Calculated properties

crystal, symmetry, theory, result
ZrY₂Cs₂S₆, C2/m, r2SCAN+rVV10, hole mass along the b-axis 0.60 m₀; hole effective mass along the a axis 0.61 m₀; hole effective mass perpendicular to the ab plane 34 m₀
IrAgF₆, R-3, r²SCAN, hole effective mass in the ab plane 23 m₀; c-axis hole effective mass 8.6 m₀
V₂CaTeO₈, C2/m, r²SCAN, hole mass along the b-axis 2.6 m₀; mh* (4° from a) 4.5 m₀; mh at 4° to the (001) plane normal 7.1 m₀
WZrSr₂O₆, P-1, r2SCAN+U, mh at 15° to the (001) plane normal 3.8 m₀; hole effective mass at 17° from [1−10] 3.8 m₀; hole effective mass at 9° from [110] 5.9 m₀
Cr₃Ba₈N₈, C2/m, r²SCAN, mh at 6° to the (001) plane normal 1.4 m₀; mh* (6° from a) 2.3 m₀; hole mass along the b-axis 4.0 m₀
Mg₂GaO₅B, Pbam, r²SCAN, hole effective mass along the a axis 2.8 m₀; c-axis hole effective mass 3.0 m₀; hole mass along the b-axis 9.3 m₀
maleevite (BaSi₂B₂O₈), -, r²SCAN, hole effective mass along the a axis 7.8 m₀; c-axis hole effective mass 12 m₀; hole mass along the b-axis 17 m₀
Mn₃Co₃Cu₂O₁₆, Cm, r2SCAN+U, mh* (3° from a) 7.9 m₀; mh at 3° to the (001) plane normal 9.3 m₀; hole mass along the b-axis 13 m₀
MgFeO(PO4), Cc, r2SCAN+U, c-axis hole effective mass 0.88 m₀; mh* (⊥ bc plane) 33 m₀
Nb₆SrK₂Cl₁₈, R-3, r²SCAN, hole effective mass in the ab plane 20 m₀; c-axis hole effective mass 8.9 m₀
VCu₂BiO₆, P-1, r²SCAN, mh* (7° from a) 2.6 m₀; hole effective mass at 8° from [01−1] 3.0 m₀; hole effective mass at 19° from [111] 24 m₀
C6H5Cl2N, P21/c, r2SCAN+rVV10, hole mass along the b-axis 10 m₀; mh at 4° to [001] 18 m₀
NbAmMgCaO₆, Pc, r²SCAN, hole effective mass at 20° from [101] 3.4 m₀; hole effective mass at 15° from [10−1] 5.5 m₀; hole mass along the b-axis 5.8 m₀
K₃H₂Br, P-3m1, r2SCAN+rVV10, hole effective mass in the ab plane 8.6 m₀; c-axis hole effective mass 49 m₀
Rb2Ca2US6, C2/m, r2SCAN+rVV10, hole mass along the b-axis 1.9 m₀; effective hole mass along a direction tilted 7° from the normal to the b–c plane 2.3 m₀; mh at 7° to [001] 4.8 m₀
Ca2VO4Br, Pbcm, r²SCAN, hole mass along the b-axis 0.51 m₀; c-axis hole effective mass 30 m₀
C₁₂H₁₆CoN₂O₆, C2/c, r2SCAN+rVV10, hole effective mass along the a axis 19 m₀
AgVO₃ (silver vanadium trioxide), P2₁/m, r²SCAN, hole mass along the b-axis 1.6 m₀; hole effective mass at 13° from [10−1] 3.3 m₀; hole effective mass at 12° from [101] 7.3 m₀
UMgBa₃S₆, R-3c, r2SCAN+rVV10, hole effective mass in the ab plane 7.2 m₀; c-axis hole effective mass 0.58 m₀
Ni₃OF₅, P2/m, r2SCAN+U, hole mass along the b-axis 1.2 m₀
C₁₃H₁₂ClNO₂, P-1, r2SCAN+rVV10, hole effective mass along the a axis 10 m₀
RePbO₄Cl, C2/m, r2SCAN+rVV10, effective hole mass along a direction tilted 14° from the normal to the b–c plane 4.0 m₀; hole mass along the b-axis 5.8 m₀; mh at 14° to [001] 34 m₀
RbNaHg2Br6, R-3, r2SCAN+rVV10, hole effective mass in the ab plane 2.5 m₀
C7H13NO8, P21, r2SCAN+rVV10, hole effective mass at 9° from [10−1] 4.1 m₀; hole mass along the b-axis 9.4 m₀; effective hole mass along a direction tilted 22° from the normal to the b–c plane 9.8 m₀